LAK on r2SCAN geometries run on amorphous In-Ga-Zn oxide (In:Ga:Zn = 10:1:1), O atom (bonded to 3 In and 1 Ga; 3.23 Å from the defect) at an O vacancy (charge 0; the missing O was bonded to 3 In; nearest metals In at 1.8 Å, In at 1.8 Å, In at 3.0 Å, In at 3.2 Å and In at 3.5 Å) (remark: such values missed their lab check; a learned potential made the glass) finished: quadrupole coupling C_Q of ¹⁷O = -2.17 MHz
r2SCAN+rVV10 run on Co_W defect in a free-standing 2H-WSe2 monolayer (remark: not checked against measurements) finished: formation energy when neutral (from hcp Co and bcc W) = 3.15 eV
a collision-limit estimate on ωB97M-V//PBE0-D3(BJ) run on gas-phase reaction SiMe3(OEt) → SiMe2(OEt) + Me (remark: not checked against measurements) finished: log10 of an upper bound on the high-pressure rate constant in s⁻¹ (200 °C) = -25.1, log10 of an upper bound on the high-pressure rate constant in s⁻¹ (300 °C) = -17.4, log10 of an upper bound on the high-pressure rate constant in s⁻¹ (400 °C) = -12.1
r2SCAN with semicore states run on non-crystalline In–Ga–Zn oxide with [In]:[Ga]:[Zn] = 1:1:2, 90 O atoms, defect-free quenched configuration #4 (remark: such values missed their lab check; a learned potential made the glass) finished: mean size of the quadrupole coupling C_Q of ¹⁷O (over all) = 3.53 MHz, mean size of the quadrupole coupling C_Q of ¹⁷O (over the 37 bonded to 3 metals) = 4.54 MHz, mean size of the quadrupole coupling C_Q of ¹⁷O (over the 53 bonded to 4 metals) = 2.83 MHz
B2GP-PLYP-D3(BJ)//ωB97X-D3(BJ) run on gas-phase dissociative electron attachment e⁻ + BH2Et → BH2 + C2H5⁻ (remark: not checked against measurements) finished: thermochemical threshold energy at 0 K = 4.58 eV
ωB97M-V/SMD//B3LYP-D4 run on In-P cleavage by aqueous acetic acid in an In(OH)2(H2O)-PH2 cluster representing InP, explicit solvation by 3 further H2O, 1 mol dm⁻³ etchant, mechanism in which the metal first coordinates the new ligand (remark: this method missed its lab check; in ωB97M-V/SMD it lies below a neighboring minimum, so is no barrier from that side; includes the metal's uptake of water; the metal may hold too few waters) finished: Gibbs energy of the fourth transition state relative to the separated reactants (In-P breaks, 25 °C) = -2.4 kJ/mol
r2SCAN+rVV10 run on α-quartz SiO2(10-10) with 7.6 vicinal silanols per nm², etch step (*O)3Si(OH) + HF(g) → (*O)3SiF + H2O(g) (HF replacing OH, with a neighbouring group of the surface as the proton's relay), supercell cross-section 1.31 nm² (remark: this method missed its lab check on barriers; a higher saddle may lie on the way) finished: activation barrier (from the adsorbed state) = 1.54 eV, transition-state energy (relative to the separated reactants) = 0.86 eV, reverse barrier (from the adsorbed products) = 1.30 eV, overall barrier (largest rise from any state to a later one, desorption included) = 1.54 eV
scalar-relativistic r2SCAN run on magnesium–indium neutral-atom pair in isolation, lowest-energy electronic state found finished: highest occupied orbital energy (1.1 Å apart) = -5.18 eV, highest occupied orbital energy (1.2 Å apart) = -5.22 eV, highest occupied orbital energy (1.3 Å apart) = -5.04 eV, highest occupied orbital energy (1.4 Å apart) = -4.88 eV, highest occupied orbital energy (1.5 Å apart) = -4.74 eV, highest occupied orbital energy (1.6 Å apart) = -4.60 eV
rev-vdW-DF2 run on adsorbed CH3C(CH2)(CH3)N on Si-terminated tetragonal MoSi2(112) (remark: the surface itself rearranges) finished: net Bader charge on the adsorbate = -1.97 e, work function change on adsorption (one adsorbate per 1.24 nm²) = -0.56 eV, highest harmonic wavenumber of the adsorbate = 3013 cm-1
r2SCAN+rVV10//rev-vdW-DF2 run on solid Zr(C13H21)(Me)3 (C13H21 has SMILES CC(C)(C)c1cc[c-](C(C)(C)C)c1), molecular crystal, space group P21/c, 4 formula units per primitive cell, hypothetical packing copied from the Hf analogue (remark: the same calculation in rev-vdW-DF2 missed its lab check on differences between like compounds) finished: static sublimation energy (no vibrations) = 102.2 kJ/mol, sublimation enthalpy at 298 K (estimated as the static energy minus 2RT) = 97.3 kJ/mol
r2SCAN+rVV10//rev-vdW-DF2 run on splitting of adsorbed Ta(NH)F5 into adsorbed Ta(NH)F4 and one fluorine adatom on the nitrogen-terminated (10-11) plane of epsilon-phase TaN (remark: the same calculation in rev-vdW-DF2 missed its lab check; the barrier may be far too high, as the path may not begin at the reactant's lowest pose) finished: activation barrier from the adsorbed reactant = 0.58 eV
RPBE//r2SCAN+rVV10 run on clean Si0.5Ge0.5(001)-(2×1) strained to Si (−2.0%), reaction SiH3CH3(g) → SiH2CH3* + H* (dissociative adsorption; SiH2CH3 goes to the Si atom and H to the Ge atom) at the two atoms of one dimer (bare Si and bare Ge), periodic surface cell, 2.36 nm² (remark: r2SCAN+rVV10 missed its lab check on barriers; one random arrangement of the alloy) finished: activation barrier (from the adsorbed state) = 0.49 eV, transition-state energy (relative to the separated reactants) = 0.66 eV, reverse barrier = 1.85 eV, overall barrier (largest rise from any state to a later one) = 0.66 eV
PBE0-D3(BJ)//ωB97X-D3(BJ) run on electron-impact fragmentation of GeCl2(OH)2 gas into the positive ion GeCl2(OH)⁺ and the negative ion OH⁻ (remark: not checked against measurements) finished: thermochemical threshold energy at 0 K = 10.78 eV
r2SCAN + one-dimensional multiphonon theory with HSE06 coupling run on monoclinic HfO2, interstitial Ir (Ir_{i}), net spin moment: 1 μB for charge 0, 0 μB for charge -1, metastable defect configuration for charge -1 (remark: one charge is never the lowest (negative U); the host also self-traps holes; from an extrapolated curve; other routes probably dominate; such values missed their lab check badly, and real capture can be far faster) finished: direct multiphonon capture cross-section at 300 K (hole capture at charge -1) = 1.1e-23 cm²
PBEsol on r2SCAN+rVV10 geometries run on a free-standing (110) film of 8 cation layers cut from polar orthorhombic (Pca21) ZrO2, polar axis c, with 4 H2O taken up on each face per 37 Å² cell (remark: not checked against measurements; some molecules are loosely bound and turn easily; sensitive to the arrangement of H) finished: magnitude of the difference between its faces' vacuum levels = 0.00 eV
LC-ωPBE-D3(BJ)/SMD//B3LYP-D4 with no outer waters run on reaction [Zr(OH)4(H2O)2] + C2H8O7P2 ⇌ [Zr(C2H5O7P2)(OH)(H2O)4] + H2O in aqueous solution, ligand, in any protonation state: 1-hydroxyethane-1,1-diphosphonate (remark: not checked against measurements, and ωB97M-V/SMD's mean absolute error on binding constants is 8.1 log units) finished: log10 of the equilibrium constant at 25 °C = 19.4
r2SCAN+rVV10 run on one Ti atom on free-standing monolayer 1H-WSe2 with two Se vacancies, one in each face and as close as they can be (remark: this method missed its lab check) finished: binding energy (at its deepest site, against the free atom, positive if bound) = 4.36 eV, energy relative to the free atom (at the transition state for passing through) = -2.02 eV, energy relative to bulk Ti (at its deepest site) = 0.51 eV, energy relative to bulk Ti (at the transition state for passing through) = 2.86 eV, energy relative to an adatom on the pristine sheet (at its deepest site) = -2.82 eV, energy relative to an adatom on the pristine sheet (at the transition state for passing through) = -0.47 eV
HSE06 run on NbRh3 (#194) (remark: not checked against measurements) finished: Fermi surface area summed over both spins = 32.1 Å⁻², mean Fermi velocity = 6.59 ×10⁵ m/s, density of states at the Fermi level = 0.470 states/(eV atom)
ωB97M-V//ωB97X-D3(BJ) run on gas-phase dissociation GeMe3(NC4H8) → GeMe3 + NC4H8, ligand: pyrrolidino (remark: not checked against measurements) finished: bond dissociation energy at 0 K = 3.22 eV
PBEsol + Boltzmann transport with a constant relaxation time run on ReSiTi (#189), r2SCAN lattice parameters and atomic positions (remark: the same calculation in r2SCAN missed its lab check on Hall coefficients for a constant mean free path; so anisotropic that a polycrystal's value can lie far from the mean) finished: ordinary weak-field Hall coefficient at 295 K (negative if electron-like) (field along a) = 8.75 ×10⁻¹⁰ m³/C, ordinary weak-field Hall coefficient at 295 K (negative if electron-like) (field along c) = 21.9 ×10⁻¹⁰ m³/C, ordinary weak-field Hall coefficient at 295 K (negative if electron-like) (averaged over directions) = 13.1 ×10⁻¹⁰ m³/C
ωB97M-V//PBE0-D3(BJ) run on gas-phase reaction Ru(tfac)3 → Ru(tfac)2 + tfac, tfac: trifluoroacetylacetonato (remark: not checked against measurements) finished: bond dissociation enthalpy at 298 K = 323.7 kJ/mol, Gibbs energy of reaction at 298 K and 1 bar = 256 kJ/mol, Gibbs energy of reaction at 500 K and 1 bar = 208 kJ/mol, Gibbs energy of reaction at 700 K and 1 bar = 160 kJ/mol
HSE06 on r2SCAN geometries (VASP) run on GaSb (F-43m), Ge on Ga's site at the antiphase boundary on (110), charge +1, relative to its site in the bulk (remark: not checked against measurements) finished: site energy (1.0 Å from the fault's middle, beside 1 Ga and 3 Sb) = -0.271 eV, site energy (3.3 Å from the fault's middle, beside 4 Sb) = 0.013 eV
LAK + Boltzmann transport with a constant mean free path run on Lu8Te (#189), r2SCAN lattice parameters and atomic positions (remark: not checked against measurements) finished: transverse orbital magnetoresistance Δρ/ρ (averaged over three axes, with field times mean free path at 100 T nm) = 2.1 %, transverse orbital magnetoresistance Δρ/ρ (averaged over three axes, with field times mean free path at 1000 T nm) = 68 %, longitudinal orbital magnetoresistance Δρ/ρ (averaged over three axes, with field times mean free path at 100 T nm) = 0.94 %, longitudinal orbital magnetoresistance Δρ/ρ (averaged over three axes, with field times mean free path at 1000 T nm) = 24 %
r2SCAN run on Pca2₁ HfO2 with 6.25% Ce on the cation sites, (001) film, biaxial strain ε = +2%, one quasi-random cation arrangement in a Hf30Ce2O64 cell (remark: not checked against measurements) finished: mean static permittivity (at fixed strain) = 25.7, static permittivity normal to the film (at fixed strain) = 26.2, mean optical permittivity = 4.85, static permittivity along the long axis a (at fixed strain) = 21.4, static permittivity along b (at fixed strain) = 29.7, static permittivity along the polar axis c (at fixed strain) = 26.2